DFT results

the reaction NH* → H* + N* on N/Ti-terminated TiN(100) was studied in harmonic transition-state theory on r2SCAN+rVV10//rev-vdW-DF2 (remark: the same calculation in rev-vdW-DF2 missed its lab check on barriers), where its log10 of the forward rate coefficient in s⁻¹ at 200 °C equals -13.3, its log10 of the forward rate coefficient in s⁻¹ at 300 °C equals -8.8, its log10 of the forward rate coefficient in s⁻¹ at 400 °C equals -5.7 and its lg(k_rev/s⁻¹) at 300 °C, site-normalised, unit coverages equals 4.2.

VOCl₃ + H₂ → VH(OH)Cl₃ (addition, gas phase) was studied in PW6B95-D3(BJ)//ωB97X-D3(BJ) (remark: not checked against measurements), where its molar reaction enthalpy ΔrH at T = 298 K equals 103.4 kJ/mol.

F adatoms on the Si-terminated (011) surface of IrSi (axes b < a < c) (slab cell with a surface area of 1.57 nm²) was studied in optB88-vdW//rev-vdW-DF2 (remark: not checked against measurements), where its average formation energy per adsorbate at a coverage of 0.6 nm⁻², relative to gas-phase F₂ equals -4.37 eV, its average formation energy per adsorbate at a coverage of 2.5 nm⁻², relative to gas-phase F₂ equals -4.37 eV and its average formation energy per adsorbate at a coverage of 5.1 nm⁻², relative to gas-phase F₂ equals -4.31 eV.

Interstitial C (Cᵢ) in CoSi in P2₁3 (CH₄ and H₂ partial pressures of 1 bar each, compound formation neglected) was studied in r2SCAN+rVV10 on rescaled r2SCAN geometries (remark: not checked against measurements), where its log₁₀ ceq (dissolved C atoms per host atom, T = 100 °C) equals -66.3, its log₁₀ ceq (dissolved C atoms per host atom, T = 400 °C) equals -34.4 and its log₁₀ ceq (dissolved C atoms per host atom, T = 800 °C) equals -19.4.

Within ωB97X-D3(BJ), gaseous TeCl(NCO) (name: chloro(isocyanato)tellurium) is found to have a net Hirshfeld charge on the Te atom of 0.35 e, a net Hirshfeld charge on the Cl atom of -0.13 e and a Hirshfeld charge on the isocyanato ligand of -0.22 e.

Within PBEsol ΔSCF on r2SCAN geometries, the Li-vacancy pair (Li_Zn–V_O) in InGaZnO₄ in P2/m (Ga and Zn ordered in rows, charge -1, on the O site with 1 Zn at 1.98 Å and 3 In at 2.15 to 2.17 Å, atom: In with 5 O at 2.22 to 2.27 Å, 2.0 Å from the defect) (remark: such values missed their lab check, which had only other elements) is found to have an In 3d binding energy shift with respect to the corresponding site in the pristine bulk of -0.49 eV and an In 3d XPS chemical shift vs. the mean of all indium sites in the defect-free crystal of -0.47 eV.

An O atom (bonded to 1 Ga and 2 Zn; to 1 In, 1 Ga and 2 Zn without the defect; 3.08 Å from the defect) at an O vacancy (charge 0; the missing O was bonded to 1 In, 1 Ga and 2 Zn; nearest metals In at 1.4 Å, Zn at 1.8 Å, Zn at 2.6 Å, Ga at 3.0 Å and Ga at 3.6 Å) in a-InGaZnO (In:Ga:Zn = 3:1:2) was studied in LAK on r2SCAN geometries (remark: such values missed their lab check; a learned potential made the glass), where its C_Q(¹⁷O) equals 4.42 MHz.

a van der Waals stack of 3 WSe₂ monolayers in an AbA–BaB–AbA arrangement (stacking listed bottom to top, anions in uppercase) was studied in r2SCAN+rVV10 (remark: not checked against measurements), where its interlayer binding energy per van der Waals gap equals 22.29 meV/Å^2, its potential step (top vacuum minus bottom vacuum) equals 0.0 mV and its out-of-plane 2D polarisation (positive upwards) equals 0.000 pC/m.

water-induced Si–F scission in Si(OH)₂F-F under aqueous conditions (microsolvated by 3 additional waters, in pure water, associative channel, not the lowest located) was studied in LC-ωPBE-D3(BJ)/SMD//B3LYP-D4 (remark: this method missed its lab check), where its ΔG‡(25 °C, largest rise from reactants or any earlier minimum) equals 49.3 kJ/mol.

Within rev-vdW-DF2, the reaction CH* → C* + H* on Si-terminated TaSi2(10-12) (remark: not checked against measurements; the surface itself rearranges) is found to have a ΔEr (each adsorbed species calculated separately) of 0.79 eV.

Within collision-limit rate theory on CCSD(T)//ωB97X-D3(BJ), the gas-phase ligand-exchange reaction TiF₄ + BH₃ → TiHF₃ + BH₂F (remark: not checked against measurements; no saddle was found, and the real rate may be far lower) is found to have an upper bound on log10(k∞/cm³ molecule⁻¹ s⁻¹) at 100 °C of -14.5, an upper bound on log10(k∞/cm³ molecule⁻¹ s⁻¹) at 200 °C of -13.1, an upper bound on log10(k∞/cm³ molecule⁻¹ s⁻¹) at 300 °C of -12.2 and an upper bound on log10(k∞/cm³ molecule⁻¹ s⁻¹) at 400 °C of -11.5.

Within scalar-relativistic CCSD(T), a neutral He atom interacting with a neutral Si atom in vacuum (lowest state found, E(AB) − E(A) − E(B)) (remark: not checked against measurements) is found to have a pair interaction energy at an interatomic distance of 0.05 Å of 5836.2 eV, a pair interaction energy at an interatomic distance of 0.07 Å of 3752.3 eV, a pair interaction energy at an interatomic distance of 0.1 Å of 2258.2 eV, a pair interaction energy at an interatomic distance of 0.125 Å of 1595.8 eV, a pair interaction energy at an interatomic distance of 0.15 Å of 1178.0 eV and a pair interaction energy at an interatomic distance of 0.2 Å of 705.7 eV.

Within PBE0-D3(BJ), gaseous GeBr4 is found to have a permanent electric dipole moment of 0.00 D, a highest occupied molecular orbital (HOMO) energy of -8.76 eV, a calculated E_gap (HOMO-LUMO) of 5.69 eV, an E_ZPVE of 10.2 kJ/mol, a S°(298 K) of 389 J/(mol K) and a strongest infrared absorption peak, harmonic wavenumber of 332 cm-1.

the reaction CH3C(O)CCCH2* → CH3CCCCH2* + O* on Ru/Si-terminated CsCl-type RuSi(110) was studied in r2SCAN+rVV10//rev-vdW-DF2 (remark: the same calculation in rev-vdW-DF2 missed its lab check), where its transition-state energy relative to the adsorbed reactant equals 1.17 eV.

the CHNC(CH₃)NC adsorbate on Ru(0001) was studied in optB88-vdW//rev-vdW-DF2 (remark: the same calculation in rev-vdW-DF2 missed its lab check), where its energy of formation from CH₄(g), NH₃(g) and H₂(g) equals 4.24 eV.

interstitial H in a stack of orthorhombic Hf0.5Zr0.5O2 between W(001) electrodes with 6.0 more O per nm² (depth in electrode 3.1 Å (from interface 2), sheet density 7.5×10¹³ cm⁻²) was studied in r2SCAN (remark: one site in one model), where its distance from the H atom to its nearest bonded neighbour, W equals 1.84 Å and its net Bader charge of the H atom equals -0.57 e.

Within LAK on r2SCAN geometries, a hydroxyl's H at interstitial H (charge -1; with two electrons trapped on metals) in a-InGaZnO (In:Ga:Zn = 1:3:2) (remark: such values missed their lab check, which had only other elements; a learned potential made the glass; some sites may ionize in a larger cell; some sites include a lasting rearrangement of the glass; most sites are probably less stable than at charge +1) is found to have a mean magnitude of the ²H quadrupolar coupling constant C_Q over 21 sites of 0.236 MHz, a lowest absolute value of C_Q(²H) across 21 sites of 0.099 MHz, a ²H nuclear quadrupole coupling constant C_Q (absolute value, maximum over 21 sites) of 0.302 MHz, a 1σ dispersion in the magnitude of C_Q (e²qQ/h) for ²H over 21 sites of 0.053 MHz, a ²H quadrupole coupling e²qQ/h (C_Q), average magnitude over the 7 sites with the H-bearing O bonded to 1 Ga and 1 Zn of 0.266 MHz and a size of the quadrupole coupling C_Q of ²H (mean over the 3 sites where its O is bonded to 1 In, 1 Ga and 1 Zn) of 0.191 MHz.

Interstitial Ni (Niᵢ) in m-HfO₂ (q = 0) was studied in r2SCAN, where its Bader charge on a single O atom at 1.9 Å from the defect centre, the lower of 2 distinct values there equals -1.33 e, its net Bader charge of one oxygen atom located 1.9 Å from the center of the defect, for the higher-valued of 2 kinds of site there equals -1.26 e, its O Bader charge (one atom, 2.0 Å from the defect center) equals -1.30 e, its O Bader charge (one atom, 2.3 Å from the defect center) equals -1.36 e, its Hf Bader charge averaged over 2 atoms located 2.6 Å from the center of the defect equals 2.58 e and its Hf Bader charge averaged over 3 atoms located 2.7 Å from the center of the defect equals 2.60 e.

Within PBEsol, interstitial B at the ⟨100⟩ edge dislocation in W in Im-3m (Burgers vector ⟨100⟩, line along ⟨011⟩, glide plane (011), one defect per 8.9 Å of line) is found to have a B nearest-neighbour distance in bulk of 1.97 Å and a Lowdin charge of B, bulk of -0.84 e.

The etch step *MoCl4 + *Cl → MoCl5(g) (the Mo is an adatom, and takes Cl from the terrace) on Cl-covered Mo(110) (0.9 Cl atoms per nm² on the terrace) (1.12 nm² slab cell) was studied in r2SCAN+rVV10 (remark: the open-shell product is less sure), where its zero-point energy correction to the reaction energy, products separated equals -0.02 eV.

An Ag substitutional on Si (Ag_Si) in α-quartz SiO₂ in P3₂21 was studied in HSE06, where its highest stable defect charge state equals 2 e and its lowest stable charge state q equals -3 e.

Interstitial Li (Liᵢ) in α-SnO in P4/nmm was studied in r2SCAN+rVV10, where its net atomic charge of Li from Bader analysis, defect charge state +1 equals 0.87 e.

Within LAK on r2SCAN geometries, an O vacancy (charge +1; the missing O was bonded to 2 Ga and 1 Zn; nearest metals Ga at 1.4 Å, Ga at 1.8 Å, Zn at 2.6 Å, Ga at 3.5 Å and Zn at 3.6 Å) in amorphous Ga-Zn-O with Ga:Zn = 2:1 (remark: not checked against measurements; a learned potential made the glass; this form is never the stable one in HSE06) is found to have a second-moment width √M2 of the full In, Ga and H ESR hyperfine envelope of 52.3 mT, a root-mean-square width of the entire electron spin resonance spectrum arising from indium, gallium and hydrogen hyperfine interactions (neglecting the nucleus that broadens it most) of 35.5 mT and a participation ratio (PR) of the spin density as a fraction of a roughly 170-atom cell of 0.049.

Within transition-state theory on rev-vdW-DF2//r2SCAN+rVV10, the reaction [C2H3O2]* + Ru(cymene)(chd) → [C2H3O2]Ru(cymene)* + chd (Ru(cymene)(chd) = (1,3-cyclohexadiene)(p-cymene)ruthenium) at a full inhibitor layer of acetic acid (bound by AcOH + NH2* → C2H3O2* + NH3; 4.3 per nm²) on amorphous Si3N4 with 4.3 NH2 and 4.3 NH per nm² (1.16 nm² cell, gas at 10 Pa) (remark: not checked against measurements; from a constrained structure, not a true saddle; its edge-sharing tetrahedra may be unusually reactive; one patch of a glass that a learned potential made; the slab has a lower form; the true top may be higher; with estimated vibrations) is found to have a log10(r_net / s⁻¹) per site at 150 °C, competing reactions neglected of -32.3, a log10(r_net / s⁻¹) per site at 250 °C, competing reactions neglected of -26.3 and a log10(r_net / s⁻¹) per site at 350 °C, competing reactions neglected of -22.2.

The band of the Si-H stretch of SiH3 bonded to C (mixed with the Si-H stretch of SiH bonded to three C; the lower in wavenumber of 2 such; 2 modes per cell) at the reacting site after the step SiH4(g) → SiH3* + H* (at two bonded surface atoms (bare Si and bare C)) on otherwise H-covered 4H-SiC(11-20) (1.1 nm² cell) was studied in PBEsol (remark: the product may have lower forms), where its mean bond distance of the stretching bonds equals 1.506 Å.

The B-C pair (B_Si–Cᵢ) in diamond cubic Si (charge 0, spin 1/2, about C2v symmetry, nucleus: Si with 4 Si at 2.34 to 2.36 Å, 3.37 Å from the atom with the most spin, mean of 4 alike) was studied in PBEsol on HSE06 geometries, where its net unpaired spin inside the atomic Voronoi polyhedron equals 0.027 electrons.

Within r2SCAN + Landauer transport, the bcc Mo(001) / Al-terminated CsCl-type NiAl(001) junction (listed from the bottom up, matched at 4:5 surface cells, strained by up to 0.8%, each crystal's close-packed rows turned from the last one's by 27°) (remark: this method missed its lab check on sharp joins of pure metals; an idealized interface; it has moments that may be an artifact) is found to have a RA of 1.92 fΩ m², a mean electron reflection probability for incidence from the lower Mo of 71.2 %, an average reflection probability of electrons arriving from the overlying NiAl of 64.6 % and a Landauer–Büttiker conductance per unit area of 0.3534 ×10¹⁵ S/m².

Within HSE06 ΔSCF on r2SCAN geometries, the Mg-H pair (Mg_Al–Hᵢ) in 2H-AlN (charge 0, atom: N with 1 H at 1.03 Å, 3 Al at 1.95 to 1.96 Å and 1 Mg at 2.13 Å, 1.0 Å from the defect) (remark: such values missed their lab check) is found to have a N 1s XPS chemical shift relative to the defect-free host of 1.55 eV.

A vacancy of Si in Si2N2O in Cmc21 (charge -3, spin 1/2, about C1 symmetry, nucleus: N with 2 Si at 1.63 to 1.64 Å, 2.77 Å from the atom with the most spin) was studied in HSE06, where its atomic p spin population ρp (PAW sphere) equals 0.123 electrons.

the ionizing collision of an electron with a free OsI₂ molecule producing OsI + I⁺ + 2e was studied in ωB97M-V//ωB97X-D3(BJ) (remark: not checked against measurements; includes a large, rough spin-orbit shift), where its thermochemical threshold at 0 K equals 13.23 eV.

Within transition-state theory on optB88-vdW//r2SCAN+rVV10 (no better than guessing on published processes), the initial uptake of HfCl4 after the inhibitor butylphosphonic acid (100 Pa; a full layer wherever it stays) on bare Cu(111) versus amorphous HfO2 with 6.7 OH per nm² (precursor at 10 Pa) (remark: r2SCAN+rVV10 missed its lab check on sticking probabilities; first steps on ideal surfaces, not a film's selectivity; one patch of a glass that a learned potential made; the limits are for a further step that takes 1 s or no time; this approach missed its lab check on selectivity; uptake on Cu(111) is rough; uptake on HfO2 may be too high) is found to have a lower bound on log10(r_uptake on Cu(111) / r_uptake on HfO₂) at 150 °C of -17.3, a lower bound on log10(r_uptake on Cu(111) / r_uptake on HfO₂) at 250 °C of -17.2, a lower bound on log10(r_uptake on Cu(111) / r_uptake on HfO₂) at 350 °C of -17.2, an orders of magnitude by which uptake on Cu(111) is faster than on HfO₂ at 150 °C, upper limit of -11.5, an orders of magnitude by which uptake on Cu(111) is faster than on HfO₂ at 250 °C, upper limit of -10.0 and an orders of magnitude by which uptake on Cu(111) is faster than on HfO₂ at 350 °C, upper limit of -9.0.

Within r2SCAN, one F atom replacing one O atom in amorphous In-Zn oxide (In:Zn atomic ratio 1:1) (remark: a learned potential made the glass; not checked against measurements; the sites that gave a value needn't be typical) is found to have a standard deviation over sites of the reaction energy for filling the O vacancy from ½F₂ (charge 0 when empty, +1 when filled, Fermi level at the CBM) of 0.36 eV.